H-terminated Ge(110) (one H per surface Ge atom), etch step (*Ge)(*GeH)Ge(OH)2 + HF(g) → (*Ge)GeF(OH)2 + *GeH2 (HF breaking the Ge-Ge chain bond; once the site has reacted with 1 H2O), periodic slab with a lateral area of 1.36 nm² by r²SCAN+rVV10 -> Ge-F distance at the transition state (a bond that the reaction forms) 2.07 Å, Ge-H distance at the transition state (a bond that the reaction forms) 1.81 Å, scissile F–H bond length in the transition structure 1.16 Å, TS bond distance of the Ge–Ge bond cleaved in the reaction 3.11 Å, lower bound on the wavenumber of the unstable (imaginary) mode at the TS 647 cm⁻¹
α-cristobalite SiO2(101) with 4.9 single silanols per nm², surface O atom (bonded to H and Si, and to In of the adsorbate; donating an H bond to O; 0.1 Å below the adsorbate-free surface's top heavy atom) beside the adsorbed product of the step O-InMe2* + NH3 → O-InMe(NH2)* + CH4 (earlier: InMe3 binds at O-H and loses Me as CH4), coverage 0.61 per nm² by r²SCAN ΔSCF on r²SCAN+rVV10 geometries (remark: its lab check passed, but had no case like this; the product may have lower forms) -> O 1s binding energy (referenced to the vacuum level of the adsorbate-free surface, calibrated to one measured line) 539.30 eV, XPS chemical shift of O 1s from the substrate component 1.32 eV, initial-state contribution to the O 1s core-level shift relative to the substrate peak 1.23 eV, final-state relaxation term in BE(O 1s) − BE(substrate O 1s) 0.09 eV
anatase TiO2 (101) (bulk I41/amd, free-standing slab, 6 cation layers), bare 2×1 supercell of 39 Å² with 2 Sm substituting for Ti and 1 O vacancy, dopants in cation layer 2 from the surface by one-shot HSE06 on r²SCAN+rVV10 orbitals and geometries (remark: not checked against measurements) -> solution energy (taking up bixbyite Sm2O3 and giving off rutile TiO2) 0.768 eV per Sm
an O dangling bond (backed by one Si) with added H near the interface of SiO2 on Si(111), 4.2 Å into the amorphous SiO2 from interface 1 by HSE06 (remark: one site in one model; the defect moves or rebonds away from this site; its rebonding leaves an atom further out short of a bond; a lower structure may be missing; this method missed its lab check) -> H dissociation energy to an interstitial site 5.3 Å into a-SiO2, EF at the silicon midgap (positive if bound) 1.92 eV, H binding energy (positive if bound) relative to interstitial H 5.3 Å into amorphous SiO2, Fermi level at the CBM of Si 2.47 eV
reaction Ti(CH3CH(CH2)O)(CH3CH(CH3)O)3* → Ti(CH3CH(CH3)O)3* + CH3CH(CH2)O* on Si/Ti-terminated C54-TiSi2(131) (axes a < b < c) by rev-vdW-DF2 (remark: the saddle has no imaginary mode on a rigid slab) -> Ti-O bond length in the transition state (breaking bond) 2.07 Å, q_Bader(ads) at the TS -1.32 e, E_ZPE(TS) − E_ZPE(IS) -0.01 eV
ZnO (space group P63mc, hexagonal), WZ structure, constant hydrostatic P = 8 GPa, (0001)[1-100] shear loading, other σij relaxed, stress and strain referenced to the unsheared crystal at P by r²SCAN -> ρv² of the slowest elastic wave under 28% shear strain 3.4 GPa
Mo (space group Im-3m, cubic), Ru–Ru solute pair (both atoms on Mo lattice sites), 2.95 Å pair in a 108-site cell, parent sites 3.15 Å apart, 4 host atoms common to both first shells by r²SCAN -> relaxation volume change ΔV_rel on pairing 0.2 Å³, greatest distance moved by a host atom 0.05 Å, partial charge on ruthenium from Bader analysis -0.79 e, shortest ruthenium-molybdenum distance 2.71 Å, distance of the ruthenium atom from its nominal lattice position 0.10 Å
In3AlAs4 (space group P-43m, cubic), Ir_Al center, ordered alloy, elemental reference states for all atomic chemical potentials by HSE06 (remark: a hybrid suits this metal reservoir poorly; not checked against measurements) -> formation energy with the Fermi level at midgap 2.62 eV, stable charge state q at midgap EF 1 e, E_f(q = +2, EF = E_VBM) 1.84 eV, E_f(q = +1, EF = E_VBM) 2.10 eV, E_f(q = 0, EF = E_VBM) 2.74 eV, E_f(q = -1, EF = E_VBM) 3.66 eV
TaB2 (space group P6/mmm, hexagonal), Li_i center by optB86b-vdW on r²SCAN geometries (remark: not checked against measurements; it pushes an atom of B off its site) -> solution energy of Li relative to bulk Li 5.79 eV
reaction Ni(dmap)2* → Ni(CH3N(CH3)CH2C(CH3)O)(dmap)* + H* on Ni/Si-terminated NiSi(111) precovered with 3.9 I per nm², 1.54 nm² cell, dmap: 1-dimethylamino-2-propoxide by RPBE//rev-vdW-DF2 (remark: the saddle has no imaginary mode on a rigid slab) -> activation energy from the adsorbed reactant 2.30 eV
wurtzite ZnS with Mg on 25% of the cation sites, stress-free, one quasi-random Zn36Mg12S48 cell, single domain by LDA (remark: not checked against measurements) -> e33 0.34 C m⁻², e31 -0.21 C m⁻², e15 -0.15 C m⁻², clamped-film piezoelectric coefficient e31,f -0.33 C m⁻²
amorphous In-Zn mixed oxide with a molar In-to-Zn ratio of 1:3, Zn atom (neighbours O at 1.92, 1.93, 1.98 and 2.08 Å; nearest metal In at 2.90 Å; 2.21 Å from the defect) at an O vacancy (charge +2; the missing O was bonded to 1 In and 2 Zn; nearest metals Zn at 2.2 Å, In at 2.2 Å, Zn at 2.2 Å, Zn at 2.5 Å and Zn at 2.8 Å) by r²SCAN ΔSCF (remark: not checked against measurements; a learned potential made the glass; without the cell's charged background, about 0.2 eV higher per unit of positive charge) -> Zn 2p core-level binding energy shift relative to the Zn average in the defect-free film 0.12 eV
1T-HfS2 (space group P-3m1, trigonal), Rh_Hf center by HSE06 (remark: a lower state may be missing; a further charge may be stable) -> lower limit of the stable charge states -1 e
NbB2 (space group P6/mmm, hexagonal), vacancy-mediated migration of Sc, substitutional on the Nb site, paired with V_Nb by r²SCAN (remark: not checked against measurements; the ideal crystal is unstable in this method; activation energies built on it missed their lab check) -> barrier to migration parallel to the (001) plane 6.15 eV, upper bound on the migration barrier for three-dimensional diffusion 8.80 eV, highest saddle-point energy for solute jumps, relative to the most stable solute–vacancy pair 5.31 eV
calcium and titanium co-doped AlN, hexagonal BN-like polymorph with planarity enforced, 16.7% and 16.7% of cation sites respectively, in-plane lattice fixed to that of wurtzite (0001) at -2% biaxial strain, one Al32Ca8Ti8N48 special quasirandom structure by PBEsol (remark: the same calculation in HSE06 missed its lab check) -> calculated VBM–CBM gap (counting any defect levels) 0.64 eV
substitutional W on a Si site at the C54 TiSi2(001)/bcc Ta(110) coincidence interface, substituting on the most open Si site, one solute atom per 1.18 nm², matched at 6:15 surface cells, rotated by 10.7°, Ta strained by 1.6% and 0.2%, with a the shortest axis and c the longest by r²SCAN (remark: not checked against measurements; an idealized interface, with no sites tried inside the Ta) -> segregation energy E_seg (zero: solute substituting in bulk TiSi2, negative: bound) -0.86 eV
wurtzite GaN alloyed with Mg and Sn at 4.17% and 4.17% of the cation sites, respectively, unstressed, one Ga44Mg2Sn2N48 SQS, uniform polarity inversion across the flat-layer hexagonal state by r²SCAN+rVV10 (remark: not checked against measurements) -> polarization switching barrier 450.3 meV per formula unit, ΔE between final and initial polarization states, E_final − E_initial, with dopants kept on their original sites 0.8 meV per formula unit, c-axis spontaneous polarization, half the polarization change on switching 132.1 μC/cm²
amorphous HfO2 with 6.7 F per nm², surface F atom (bonded to Hf, and to Ta of the adsorbate; 2.0 Å below the adsorbate-free surface's top heavy atom) beside intact adsorbed TaCl5, coverage 0.84 per nm² by PBEsol ΔSCF on r²SCAN+rVV10 geometries (remark: its lab check passed, but had no case like this; one small patch, and a learned potential made the glass; the surface is metastable, as it has a lower form) -> F 1s binding energy (referenced to the vacuum level of the adsorbate-free surface, calibrated to one measured line) 691.83 eV
ruthenium (10-10) surface, bare before adsorption, with 4.4 × 10¹⁴ Br atoms/cm² adsorbed, lateral cell area of 0.92 nm² by r²SCAN+rVV10 (remark: r2SCAN+rVV10's magnetism here may be an artefact) -> Q_Bader (mean) of added Br bound to 2 Ru -0.36 e, ⟨d(Br–Ru)⟩ for added Br bonded to 2 Ru 2.516 Å
zinc-blende ZnS (space group F-43m, cubic), Au_Zn center, global-minimum configuration found for each charge state by HSE06 (remark: the spin is unsure; not checked against measurements) -> lowest principal value of the elastic dipole tensor for q = +1, EF = E_VBM (positive = expansive) 1.4 eV, middle eigenvalue of the elastic dipole tensor, charge state +1, EF at the valence band maximum (positive for lattice expansion) 1.9 eV, most positive principal value of the elastic dipole tensor for charge state +1, Fermi level pinned at the VBM (positive for an expansive defect) 7.2 eV
antipolar orthorhombic (Pbca) HfO2 with Al on 9.38% of the cation sites and V on 9.38% of the cation sites, stress-free, one quasi-random Hf26Al3V3O64 cell by HSE06 on r²SCAN+rVV10 geometries (remark: not checked against measurements) -> energy relative to the polar o-phase (Pca2_1) 48.8 meV per formula unit
F-43m AlP containing 7.6×10²⁰ cm⁻³ of S_P defects (3.12% of P sites), neutral dopants in a periodic supercell, undoped r2SCAN lattice parameters, without SOC by HSE06 on r²SCAN geometries (remark: not checked against measurements) -> Fermi level relative to the conduction band minimum of the undoped host at the same electron concentration with a jellium background 0.369 eV
barium-doped Hf0.75Zr0.25O2, antipolar orthorhombic phase (Pbca), 3.12% of cation sites doped, 1.56% of oxygen sites vacant as compensation, fully relaxed Hf23Zr8BaO63 supercell, one special quasi-random structure by LDA (remark: not checked against measurements) -> shortest axis of the pseudocubic unit cell 4.960 Å, intermediate pseudocubic lattice constant 5.039 Å, longest pseudocubic lattice constant 5.207 Å
CoAl (space group Pm-3m), interstitial Ar, most stable site, Ar next to 2 Co and 4 Al by r²SCAN (remark: run without spin, though r2SCAN would give the crystal moments; rough, from a coarse k-mesh) -> relaxation volume 27.6 Å³
hydroxylated (-111) surface of monoclinic ZrO2 with 4.5 bridging OH groups per nm², surface O atom (bonded to H and Zr, and to Si of the adsorbate; 0.2 Å above the adsorbate-free surface's top heavy atom) beside intact adsorbed SiH2Cl2, areal coverage of 0.75 per square nanometer by HSE06 ΔSCF on r²SCAN+rVV10 geometries (remark: its lab check passed, but had no case like this; at best metastable, as a reacted form is lower; a bond of the surface opens) -> O 1s binding energy (referenced to the vacuum level of the adsorbate-free surface, calibrated to one measured line) 536.94 eV, XPS chemical shift of O 1s from the substrate component 2.30 eV
GaAlSb2 (space group P-4m2, tetragonal), Si_Ga center, ordered alloy by HSE06 (remark: spin-orbit coupling matters here, and is left out; a less sure level; this method missed its lab check) -> (1+/0) defect level above the top of the valence band 1.03 eV, (1+/0) defect level below the bottom of the conduction band 0.06 eV
Si on Zr's site in amorphous Ni50Zr50, mean over sites by PBEsol on r²SCAN geometries (remark: not checked against measurements; a learned potential made the glass; only 1 site gave a value; sites were chosen for an easy hop of the host's atom) -> Em (hop into adjacent Zr vacancy) 0.45 eV
InP (space group F-43m, cubic), substitutional Bi on the P site at the In-core 30° Shockley partial, Burgers vector 1/6⟨112⟩, line along ⟨110⟩, glide plane (111), core structure: glide set, with its core atoms paired along the line, one defect per 16.7 Å of line by HSE06 on r²SCAN geometries (remark: not checked against measurements) -> lowest-formation-energy charge state in the dislocation core, EF − EV = 65% of Eg 0.00 e, lowest-formation-energy charge state in the bulk crystal, EF − EV = 65% of Eg 0.00 e
gaseous Ru(CO)(PH3), name: carbonyl(phosphine)ruthenium by binary-encounter-Bethe (BEB) theory on G0W0 levels//ωB97X-D3(BJ) (remark: not checked against measurements; a ground state's spin is unsure) -> kiz (Maxwellian, Te = 2 eV) 1.7e-15 m³/s, kiz (Maxwellian, Te = 3 eV) 8.5e-15 m³/s, kiz (Maxwellian, Te = 5 eV) 3.7e-14 m³/s, kiz (Maxwellian, Te = 10 eV) 1.4e-13 m³/s
F-43m CdTe containing 9.0×10²⁰ cm⁻³ of Cu_Cd defects (6.25% of Cd sites), periodically repeated neutral impurity, at the pure host's r2SCAN+rVV10 lattice constants, SOC not included by LAK on r²SCAN geometries (remark: not checked against measurements) -> EV − EF 0.149 eV, distance of the Fermi level below the bottom of the conduction band 1.398 eV
diamond(001)-2×1-H, reaction Cl(g) + H* → HCl(g) (abstraction by a radical) at a surface C atom, 1.01 nm² slab cell by r²SCAN+rVV10 (remark: not checked against measurements) -> adsorption energy before reaction, E(adsorbed) − E(separated) -0.89 eV, energy of the separated products relative to the separated reactants -0.03 eV
monocation [Co(H3SiO4)(OH)(H2O)4]⁺ in water solution, octahedral, singlet, ligand bound by 1 O, protonated at O ×3; ligand, in any protonation state: silicate by ωB97M-V/SMD//B3LYP-D4 with no outer waters -> Co–O(ligand) WBI 0.48, WBI(Co–OH) 0.55, smallest Wiberg bond order among the Co–OH2 bonds 0.25, max. WBI(Co–OH2) 0.34